First-principles data

formula & symmetry & case & functional & result & measured \\
\hline
Cs$_{2}$ReCl$_{6}$ & Fm-3m, #225 & - & time-dependent LDA & TDDFT principal electron energy-loss peak position 22.9 eV & - \\
CsHgAs & C2/m & - & DFT-r2SCAN & magnetization M 0.00 μB per atom & - \\
HgZnI4 & I-4 & - & r2SCAN, averaged at 300 K & avg. m$_{h}$* 1.13 m_0 & - \\
Ca$_{4}$Hg$_{3}$Zn$_{4}$F$_{18}$ & P-1, #2 & - & r2SCAN with independent particles and HSE06's gap, at 589 nm & birefringence Δn at 589 nm for a photon energy below the direct gap 0.418; refractive index at 589 nm (for photon energies below the direct gap) 1.83 & - \\
Ba3Ti2GeO9 & Cm & - & DFT-r2SCAN & cell volume per atom 12.5 Å^3/atom & - \\
LiMg$_{2}$In$_{2}$ & R-3m, #166 & - & r2SCAN+rVV10 & flat-surface absorptance averaged over the solar spectrum 17 %; Q$_{LSP}$ (−ε′/ε″) at 633 nm 1.51; optical reflectance for 633 nm light 82 %; luminous transmittance in daylight (10 nm film) 18 %; reflectance difference between polarizations at 633 nm 16 points; ω$_{p}$,mid/ω$_{p}$,max (principal values) 1 & - \\
LiSrAuSnP & P4/nmm & - & DFT-r2SCAN & heat of formation -0.80 eV atom⁻¹ & - \\
Na$_{2}$Sr$_{2}$PbO$_{5}$ & Cm, #8 & - & DFT-r2SCAN & magnetization M 0.00 μB per atom & - \\
LiMgCdIn & Pmn2$_{1}$, #31 & - & DFT-r2SCAN & D$_{calc}$ 5.27 g/cc; E$_{hull}$ (compound itself excluded from the hull) 9 meV per atom; cohesion energy 1.92 eV atom⁻¹; N(E$_{F}$) 0.23 per eV per atom & - \\
MnP-type VAs & Pnma, #62 & - & DFT-PBEsol & magnetization M 0.00 μB per atom & - \\
NiBe$_{2}$Zn & Fm-3m, #225 & - & DFT-r2SCAN & intrinsic resistivity at 300 K 6.5 uOhm cm & - \\
K$_{2}$LiGaF$_{6}$ & P4/mmm, #123 & - & DFT-r2SCAN & calculated energy gap 5.97 eV & - \\
CsSrGaH6 & F-43m & - & DFT-HSE06 & calculated E$_{g}$^dir 3.55 eV & - \\
KMgP & P4/nmm, #129 & temperature: 300 & Boltzmann equation in PET-OMAD (on a structure that the potential relaxed and DFT didn't) & phonon mean-free-path at a normalised accumulated thermal conductivity of 0.5 at 300 K (Peierls–Boltzmann equation, ML interatomic potential) 14.4 nm & - \\
LaGeSi & P63/mmc & - & DFT-r2SCAN & heat of formation -0.65 eV atom⁻¹ & - \\
Ba$_{2}$HgAs$_{2}$ & Cmc2$_{1}$, #36 & - & r2SCAN+rVV10 & calculated Kane energy E$_{P}$ of the lowest direct interband transition 0.60 eV & - \\
SrCd$_{7}$P & I4mm, #107 & - & DFT-r2SCAN & D$_{calc}$ 7.26 g/cc; E$_{hull}$ (compound itself excluded from the hull) 99 meV per atom; cohesion energy 1.63 eV atom⁻¹; N(E$_{F}$) 0.25 per eV per atom & - \\
KTaTe$_{2}$ & P6$_{3}$/mmc, #194 & - & HSE06+D3 & heat of formation -0.71 eV atom⁻¹ & - \\
Cu2ZnAl & Pnma & - & a learned potential, at 300 K with vibrations, on a structure that the potential relaxed and DFT didn't & vibrationally corrected equilibrium volume at 300 K (machine learning interatomic potential) 13.16 Å^3/atom & - \\
RbNaHfO$_{3}$ & Cmcm, #63 & - & r2SCAN+rVV10 & cell volume per atom 16.3 Å^3/atom & - \\
Hf$_{2}$Nb$_{2}$C$_{3}$ & R-3m, #166 & - & DFT-r2SCAN & magnetization M 0.00 μB per atom & - \\
RbTa$_{2}$O$_{2}$Cl$_{4}$ & Pmm2, #25 & - & r2SCAN+rVV10 & cell volume per atom 22.1 Å^3/atom & - \\
NaCa$_{2}$N & P6$_{3}$/mmc, #194 & - & phonons alone in r2SCAN, at 300 K & electron MFP at 300 K from r²SCAN 31.2 nm & - \\
GaAlAs2 & P-4m2 & - & DFT-HSE06 & calculated E$_{g}$^dir 1.99 eV & - \\
ZrBr$_{2}$Cl & Cmcm, #63 & wavelength: 633, thickness: 10 & r2SCAN+rVV10, from the optical spectrum & ħω_p (Drude) 2.62 eV & - \\
YCdSi & P-6m2, #187 & - & DFT-r2SCAN & cell volume per atom 22.2 Å^3/atom & - \\
Dy$_{2}$Ga$_{2}$As & P6$_{3}$/mmc, #194 & - & DFT-r2SCAN & heat of formation -1.16 eV atom⁻¹ & - \\
hexagonal LiIO$_{3}$ & - & window: 120 400 & DFT-r2SCAN & position of the strongest Raman peak between 120 and 400 cm⁻¹ 326 1/cm; dS/dΩ of the strongest Raman line within 120–400 cm⁻¹ 240.0 10⁻⁹ per cm and steradian; total Raman efficiency S$_{tot}$ in the 120–400 cm⁻¹ window without LO lines 846.0 10⁻⁹ per cm and steradian; fraction of the full spectrum's integrated Raman intensity due to the strongest line from 120 to 400 cm⁻¹ 13 %; maximum zone-center phonon frequency without the nonanalytic correction 816 1/cm & highest zone-centre phonon = 848 cm⁻¹ (single crystal, E1 polar mode, Raman) \\
Li$_{15}$Cu$_{8}$Ge$_{6}$ & R-3m, #166 & - & BEEF-vdW & calculated energy gap 0.00 eV & - \\
CsLuCdSe$_{3}$ & Cmcm, #63 & - & DFT-r2SCAN & calculated Kane energy E$_{P}$ of the lowest direct interband transition 2.45 eV & - \\
ZrBr$_{2}$Cl$_{2}$ & Cmmm, #65 & - & HSE06+D3 & calculated E$_{g}$^dir 2.71 eV; D$_{calc}$ 3.79 g/cc; E$_{hull}$ (compound itself excluded from the hull) 60 meV per atom & - \\
Hg$_{3}$Ge$_{3}$Si$_{5}$O$_{17}$ & C2, #5 & - & r2SCAN with independent particles and HSE06's gap & ion-clamped dielectric constant within the independent-particle approximation (IPA) 3.52; variation of the optical absorption onset with polarisation 0.29 eV; maximum theoretical power conversion efficiency (PCE) of a solar absorber layer 500 nm thick 7.7 %; α(589 nm) 0.00 per μm & - \\